First-principles data

Compound & Case & Method & Result \\
\hline
gas-phase adduct of IrF$_{6}$ with HI preceding protonolysis to IrF$_{5}$I and HF & quartet & ωB97X-D3(BJ) & H-F distance (bond that the reaction forms) 2.61 Å; H-F Mayer bond order (bond that the reaction forms) 0.00 \\
the reactant complex of the gas-phase protolysis TiF4 + CH3CH(CH3)OH → Ti(CH3CH(CH3)O)F3 + HF & singlet & ωB97X-D3(BJ) & H-F distance (bond that the reaction forms) 2.49 Å; H-F Mayer bond order (bond that the reaction forms) 0.00 \\
the gas-phase abstraction SiF4 + H → SiF3 + HF & - & ωB97X-D3(BJ) & H-F distance (new bond in the second product) 0.93 Å; H-F Mayer bond order (new bond in the second product) 0.97 \\
IrF$_{6}$ + (CH$_{3}$)$_{3}$CNH$_{2}$ → Ir((CH$_{3}$)$_{3}$CNH)F$_{5}$ + HF (protonolysis, gas phase) & - & ωB97X-D3(BJ) & H-F distance (new bond in the second product) 0.93 Å; H-F Mayer bond order (new bond in the second product) 0.97 \\